Relaxed structures from a DFT study of these cases:
- an O vacancy with 2 N in place of 2 O beside it near the interface of amorphous ZrO2 on amorphous Al2O3
- an O vacancy near the interface of amorphous ZrO2 on amorphous Al2O3

They can include metastable forms and reference structures, such as a clean host or a free molecule. Learned potentials proposed many of the starting structures, and made any amorphous part.

A periodic cell (Al52N2O155Zr40, charge -2), relaxed in HSE06:
249
Lattice="11 0 0 0 11 0 0 0 23.5601" pbc="T T T"
Al 3.279 7.143 0.103
O 0.714 4.504 0.16
Zr 0.028 6.546 0.196
Zr 1.115 9.475 0.345
Zr 4.638 2.211 0.398
O 9.594 3.095 0.53
O 7.135 7.279 0.453
O 2.323 0.146 0.578
O 3.744 5.415 0.553
Zr 8.129 1.774 0.786
O 8.831 10.89 0.928
O 10.077 8.261 1.046
Zr 8.031 8.948 1.039
Zr 4.502 9.98 1.086
O 1.677 7.571 1.26
O 4.398 7.764 1.434
O 7.392 4.997 1.572
O 0.869 1.951 1.659
O 6.368 9.894 1.767
Zr 5.33 5.764 1.901
O 4.367 1.023 1.972
O 4.991 3.613 1.983
O 10.207 5.803 2.07
Zr 0.02 3.82 2.181
O 0.721 9.86 2.332
O 6.999 1.498 2.5
O 3.296 9.829 2.705
Zr 2.061 0.578 2.755
Zr 10.603 8.163 3.044
O 1.6 4.343 3.117
O 8.503 9.029 3.088
O 6.654 6.727 3.326
Zr 2.968 7.894 3.28
Zr 8.273 5.338 3.37
O 3.915 6.09 3.363
Zr 5.217 2.31 3.54
O 9.497 3.623 3.582
Zr 7.361 10.756 3.648
O 1.186 7.195 3.891
O 9.105 0.766 4.106
O 3.317 1.514 4.099
O 6.93 3.862 4.146
O 9.368 6.953 4.288
O 0.97 0.732 4.448
O 5.983 9.484 4.454
O 4.442 3.777 4.698
Zr 2.746 4.889 4.663
Zr 7.48 7.912 4.879
O 10.783 9.01 4.947
O 6.556 1.338 5.002
Zr 8.371 2.504 4.984
O 3.423 8.343 5.177
Zr 10.355 10.88 5.522
O 7.504 5.922 5.565
O 8.318 9.829 5.553
O 1.829 3.339 5.665
Zr 2.336 1.361 5.963
Zr 5.864 4.654 5.964
Zr 10.896 7.152 5.982
O 1.613 5.884 6.077
Zr 4.766 9.421 6.185
O 4.144 0.394 6.33
O 9.962 1.9 6.295
O 10.233 5.168 6.293
O 4.161 5.821 6.289
O 7.771 3.519 6.631
O 6.501 8.274 6.622
O 1.222 10.877 6.751
O 4.967 3.239 7.23
Zr 0.754 4.112 7.239
O 9.211 7.405 7.197
O 1.055 8.067 7.398
Zr 8.52 5.358 7.453
Zr 2.895 6.851 7.551
Zr 7.801 9.658 7.57
O 9.859 10.428 7.567
Zr 5.68 1.359 7.655
O 7.718 0.793 7.762
O 1.629 2.298 7.922
O 6.465 5.345 7.89
O 3.748 8.701 7.941
O 5.804 10.257 7.94
Zr 9.505 1.615 8.307
O 10.045 3.707 8.432
Zr 0.709 9.843 8.428
O 1.55 5.437 8.479
O 4.046 0.943 8.952
Zr 5.177 4.336 9.066
O 3.964 6.03 9.158
O 6.209 2.474 9.277
O 10.936 0.722 9.52
O 8.691 5.679 9.476
O 8.173 9.101 9.456
Zr 4.298 9.917 9.6
O 3.371 3.593 9.733
O 2.176 10.401 9.738
Zr 2.346 1.846 9.787
O 10.922 8.849 10.031
O 8.982 2.218 10.184
O 1.987 7.441 10.246
Zr 9.394 7.521 10.192
Zr 2.361 5.521 10.402
O 5.668 8.438 10.401
O 1.011 3.874 10.649
Zr 9.682 4.154 10.609
O 5.848 10.99 10.629
Zr 5.651 1.921 11.129
O 5.667 4.146 11.08
O 10.562 6.043 11.213
Zr 7.314 9.629 11.302
Zr 10.235 0.952 11.481
O 3.752 1.643 11.509
Zr 1.481 8.957 11.51
O 3.534 9.271 11.506
O 1.348 1.504 11.705
N 8.634 8.079 11.878
O 8.262 0.339 11.977
Zr 4.842 7.797 12.05
O 8.283 4.458 12.101
Al 6.597 5.055 12.237
O 3.398 6.206 12.18
O 10.308 2.862 12.258
Al 1.014 3.29 12.334
O 10.993 10.202 12.299
Al 2.75 1.231 12.928
Al 10.792 6.298 12.938
O 6.487 2.071 12.954
O 1.118 7.516 13.083
N 6.322 8.903 13.061
Al 7.569 7.291 13.159
O 0.896 4.894 13.255
Al 8.111 1.316 13.536
O 2.1 10.536 13.491
O 2.24 2.888 13.59
O 9.856 0.808 13.836
O 9.194 6.205 13.805
Al 2.648 6.605 13.78
O 4.247 0.648 13.871
O 6.644 4.616 14.01
Al 8.424 4.533 14.089
O 3.609 8.2 14.078
Al 0.324 10.707 14.082
Al 5.638 1.52 14.412
O 8.641 2.818 14.453
Al 3.567 10.06 14.475
O 4.426 5.893 14.633
O 7.014 0.397 14.697
Al 6.743 9.616 14.774
Al 1.55 4.1 14.873
O 6.775 7.303 14.99
Al 10.222 2.145 15.091
O 0.824 1.217 15.152
Al 4.9 7.53 15.242
Al 5.441 4.627 15.27
O 2.002 5.854 15.307
O 10.784 9.663 15.42
O 10.831 3.862 15.474
O 5.117 9.482 15.549
O 5.239 2.829 15.55
O 8.188 9.179 15.754
O 8.411 5.207 16.012
O 3.027 10.801 15.999
Al 8.191 7.313 16.119
O 2.387 3.197 16.206
Al 2.166 1.344 16.26
O 9.953 7.108 16.445
O 9.563 1.217 16.463
Al 9.271 10.415 16.515
Al 10.214 5.196 16.619
Al 0.021 8.492 16.728
O 4.272 7.335 16.885
Al 2.247 6.267 17.038
O 5.817 4.878 17.057
Al 4.322 10.314 17.202
Al 5.468 2.429 17.323
O 5.25 0.759 17.438
O 1.592 7.938 17.371
O 7.216 2.845 17.546
Al 7.601 4.644 17.5
O 0.69 5.512 17.554
Al 8.465 1.636 17.733
O 7.318 7.188 17.693
O 10.294 9.735 17.84
O 7.966 10.962 17.784
O 2.432 1.548 17.967
Al 2.499 3.388 17.996
Al 5.578 7.63 18.021
O 9.581 4.354 18.123
O 3.151 5.177 18.12
O 5.497 9.35 18.243
O 2.944 10.075 18.421
O 4.369 3.163 18.588
Al 4.866 4.975 18.638
Al 2.086 8.674 18.91
Al 6.877 10.212 18.901
O 1.125 3.55 19.16
Al 0.101 5.053 19.233
O 7.591 5.119 19.221
O 9.125 2.02 19.287
O 5.264 6.576 19.363
Al 7.998 6.945 19.442
Al 2.629 0.505 19.469
Al 10.615 10.386 19.489
Al 8.781 3.812 19.741
O 9.726 6.813 19.678
O 7.681 8.838 19.678
O 0.809 0.63 19.768
O 0.618 8.979 19.851
O 1.096 6.223 20.199
O 2.997 7.923 20.189
O 6.655 0.407 20.25
Al 0.942 2.309 20.406
O 5.293 4.431 20.448
O 2.701 2.002 20.483
Al 3.932 3.211 20.596
Al 10.981 7.538 20.632
Al 8.232 1.256 20.671
O 10.2 4.194 20.749
O 9.411 10.796 20.677
O 3.698 10.632 20.777
O 7.722 3.02 20.921
Al 2.668 6.305 21.028
O 7.232 6.952 21.133
Al 5.689 6.075 21.167
Al 5.244 0.259 21.43
O 2.952 4.523 21.362
Al 7.233 8.685 21.377
Al 3.936 8.872 21.392
O 5.02 2.213 21.605
O 5.638 9.351 21.636
Al 6.348 3.451 21.826
O 4.299 6.947 21.934
O 0.438 2.432 22.12
O 0.076 8.037 22.33
O 8.389 1.144 22.422
Al 9.405 10.715 22.538
Al 10.323 3.851 22.573
O 6.384 5.067 22.561
O 8.353 9.274 22.559
O 1.943 6.339 22.685
O 9.404 5.498 22.941
O 0.105 10.965 23.005
Al 2.478 4.543 23.132
O 3.118 8.928 23.058
O 5.085 0.309 23.212
O 2.769 2.773 23.445
Al 1.257 1.521 23.489
O 6.56 2.707 23.487
Al 7.73 5.715 23.507

A periodic cell (Al52N2O155Zr40, charge -2), relaxed in HSE06:
249
Lattice="11 0 0 0 11 0 0 0 23.5601" pbc="T T T"
O 0.699 4.502 0.142
Al 3.255 7.133 0.101
Zr 0.001 6.549 0.163
Zr 4.624 2.215 0.418
O 7.101 7.276 0.425
Zr 1.093 9.475 0.365
O 9.592 3.08 0.531
O 2.287 0.15 0.56
O 3.717 5.41 0.55
Zr 8.118 1.763 0.795
O 10.064 8.274 1.027
Zr 8.011 8.928 1.062
Zr 4.478 9.969 1.079
O 1.621 7.568 1.267
O 8.633 10.912 1.283
O 4.362 7.75 1.436
O 7.389 5.003 1.56
O 0.87 1.961 1.666
O 6.306 9.819 1.762
Zr 5.334 5.761 1.891
O 4.314 1.025 1.978
O 4.983 3.615 1.986
O 10.227 5.821 2.048
Zr 0.023 3.829 2.181
O 0.707 9.875 2.329
O 6.931 1.542 2.492
O 3.273 9.823 2.704
Zr 2.064 0.586 2.758
Zr 10.644 8.126 3.015
O 8.513 8.971 3.099
O 1.588 4.314 3.167
O 6.664 6.742 3.312
Zr 3.009 7.889 3.305
Zr 8.282 5.357 3.363
O 3.931 6.077 3.363
Zr 7.458 10.793 3.536
Zr 5.218 2.304 3.559
O 9.514 3.647 3.58
O 1.234 7.176 3.921
O 9.151 0.8 4.084
O 3.316 1.521 4.118
O 6.952 3.878 4.133
O 9.436 6.94 4.267
O 6.054 9.55 4.426
O 0.989 0.753 4.46
O 4.461 3.788 4.693
Zr 2.766 4.887 4.68
Zr 7.551 7.955 4.861
O 10.833 9.02 4.902
O 6.606 1.374 5.013
Zr 8.405 2.519 4.997
O 3.492 8.353 5.185
O 7.584 5.941 5.501
O 8.374 9.862 5.547
Zr 10.375 10.88 5.521
O 1.892 3.375 5.785
Zr 5.924 4.705 5.897
Zr 2.345 1.374 5.975
Zr 10.981 7.195 5.963
O 1.694 5.911 6.125
Zr 4.847 9.492 6.138
O 4.228 5.856 6.234
O 9.975 1.877 6.307
O 4.173 0.454 6.351
O 10.34 5.218 6.363
O 7.874 3.588 6.62
O 6.543 8.304 6.595
O 1.246 10.888 6.769
O 9.218 7.48 7.088
O 5.125 3.287 7.178
Zr 0.837 4.201 7.365
Zr 8.578 5.449 7.416
O 1.11 8.101 7.399
Zr 3.016 6.917 7.497
Zr 5.779 1.401 7.634
Zr 7.87 9.638 7.572
O 9.901 10.394 7.552
O 7.793 0.799 7.782
O 6.543 5.459 7.796
O 3.794 8.772 7.89
O 5.864 10.296 7.904
O 1.56 2.309 8.013
Zr 9.56 1.629 8.324
O 10.111 3.742 8.499
Zr 0.726 9.856 8.453
O 1.617 5.613 8.585
O 4.174 1.065 8.981
Zr 5.362 4.384 8.994
O 4.119 6.079 9.075
O 6.356 2.543 9.245
O 3.556 3.65 9.52
O 8.701 5.771 9.466
O 8.263 9.078 9.486
Zr 4.31 10.012 9.544
O 10.823 0.594 9.571
O 2.222 10.524 9.652
Zr 2.428 1.944 9.812
O 0.148 8.675 10.094
O 8.984 2.231 10.214
Zr 9.444 7.523 10.319
O 5.588 8.507 10.334
Zr 2.647 5.462 10.372
O 5.908 0.048 10.575
Zr 9.549 4.185 10.639
O 2.621 7.602 10.586
O 1.453 3.778 10.673
O 5.672 4.193 11.049
Zr 5.672 1.97 11.066
O 10.626 5.931 11.221
Zr 7.263 9.645 11.295
Zr 10.229 0.984 11.505
O 3.775 1.797 11.542
Zr 1.552 9.057 11.631
O 3.585 9.658 11.606
O 1.368 1.433 11.691
Zr 4.529 7.875 11.866
O 8.261 0.325 11.992
N 8.533 7.99 11.957
O 8.19 4.506 12.079
O 10.42 2.993 12.169
O 3.552 5.996 12.214
Al 1.153 3.268 12.324
Al 6.499 5.087 12.284
O 10.947 10.194 12.311
Al 2.771 1.165 12.901
O 6.465 2.073 12.921
Al 10.964 6.17 12.941
O 1.203 7.472 13.031
N 6.195 9.012 12.999
Al 7.187 7.409 13.077
O 1.209 4.883 13.231
Al 8.084 1.315 13.533
O 2.051 10.481 13.516
O 2.216 2.738 13.667
O 4.237 0.596 13.847
O 9.877 0.876 13.786
Al 2.676 6.41 13.763
O 9.586 5.869 13.933
O 6.639 4.62 14.026
O 3.594 8.127 14.008
Al 8.446 4.531 14.06
Al 0.28 10.707 14.1
Al 5.605 1.514 14.369
O 8.636 2.818 14.418
Al 3.564 10.01 14.457
O 6.986 0.411 14.692
O 4.376 5.815 14.691
Al 6.674 9.636 14.732
Al 1.579 4.035 14.91
O 6.719 7.303 14.927
Al 10.209 2.139 15.11
O 0.767 1.15 15.239
Al 4.843 7.487 15.216
Al 5.441 4.589 15.295
O 1.975 5.813 15.343
O 10.695 9.635 15.382
O 5.229 2.797 15.542
O 10.862 3.807 15.486
O 5.07 9.445 15.538
O 8.098 9.175 15.741
O 8.346 5.229 16.017
O 3.016 10.773 15.984
Al 8.128 7.308 16.106
O 2.418 3.153 16.229
Al 2.154 1.306 16.271
O 9.467 1.193 16.428
Al 10.176 5.214 16.538
O 9.885 7.126 16.451
Al 9.198 10.389 16.498
Al 10.982 8.48 16.694
O 4.237 7.324 16.877
Al 2.203 6.248 17.048
O 5.796 4.853 17.075
Al 4.293 10.293 17.2
Al 5.438 2.406 17.322
O 1.555 7.931 17.351
O 5.217 0.738 17.454
Al 7.595 4.624 17.512
O 0.631 5.515 17.535
O 7.179 2.826 17.556
Al 8.415 1.609 17.736
O 7.268 7.19 17.689
O 10.269 9.736 17.798
O 7.93 10.932 17.807
O 2.414 1.518 17.981
Al 2.488 3.357 18.01
Al 5.533 7.618 18.019
O 9.531 4.339 18.091
O 3.114 5.164 18.138
O 5.46 9.335 18.256
O 2.914 10.06 18.42
O 4.342 3.147 18.596
Al 4.837 4.96 18.639
Al 2.06 8.654 18.89
Al 6.841 10.19 18.925
O 1.091 3.534 19.14
Al 0.061 5.038 19.197
O 7.563 5.101 19.237
O 9.076 2.008 19.29
O 5.237 6.562 19.367
Al 7.954 6.933 19.444
Al 10.614 10.379 19.417
Al 2.611 0.489 19.478
Al 8.758 3.798 19.743
O 9.684 6.798 19.664
O 7.635 8.816 19.714
O 0.786 0.619 19.775
O 0.585 8.966 19.817
O 1.063 6.209 20.176
O 2.965 7.916 20.184
O 6.633 0.395 20.277
Al 0.918 2.307 20.4
O 2.674 1.995 20.486
O 5.278 4.413 20.451
Al 3.91 3.199 20.598
Al 10.947 7.523 20.599
O 9.382 10.768 20.58
Al 8.199 1.251 20.69
O 10.188 4.171 20.736
O 3.678 10.619 20.781
O 7.735 3.005 20.978
Al 2.633 6.298 21.012
Al 5.657 6.058 21.172
O 7.208 6.926 21.157
Al 5.215 0.253 21.448
O 2.928 4.52 21.353
Al 7.2 8.658 21.42
Al 3.909 8.856 21.395
O 4.998 2.202 21.603
O 5.61 9.339 21.667
Al 6.323 3.438 21.831
O 4.271 6.942 21.929
O 0.414 2.409 22.118
O 0.02 8.036 22.292
Al 9.46 10.634 22.346
O 8.427 1.042 22.454
Al 10.301 3.838 22.57
O 6.339 5.049 22.574
O 8.341 9.295 22.587
O 1.916 6.347 22.673
O 9.377 5.482 22.926
O 0.032 10.938 23.037
Al 2.461 4.543 23.125
O 3.089 8.916 23.061
O 5.064 0.313 23.225
O 2.755 2.775 23.439
Al 1.251 1.542 23.499
O 6.549 2.675 23.476
Al 7.704 5.71 23.489
